Crystal  System  Theory  Remark  Minimum bond distance r_min(In–O) [Å]  Longest In–O bond length [Å]
In₂O₃(111) (bixbyite, hydroxylated, bridging OH: 3.4 nm⁻²)  surface In atom (bonded to 5 O; 1.5 Å below the adsorbate-free surface's top heavy atom) beside the adsorbed product of the step O-InMe2* + H2O2 → O-InMe(OMe)* + H2O (earlier: InMe3 binds at O-H and loses Me as CH4), coverage 0.56 per nm²  r2SCAN+rVV10  the product may have lower forms  2.09  2.28